GaN(10-10) surface with every topmost Ga capped by one NH$_2$ and every topmost N by one H, S atom (in SH; bonded to H, and to Ga of the surface; accepting 2 H bonds from N, donating an H bond to N) of the adsorbed product of the step NH2* + H2S → SH* + NH3, coverage 1.01 per nm² by r2SCAN+rVV10 (remark: the product may have lower forms) -> d(S–H) 1.36 angstrom, sulfur–gallium bond distance to the surface 2.26 angstrom, shortest d(H···A) of the accepted N–H···A hydrogen bonds 2.40 angstrom, d(H···N) of the donated H-bond 2.02 angstrom, height relative to the topmost heavy atom of the surface before adsorption 0.4 angstrom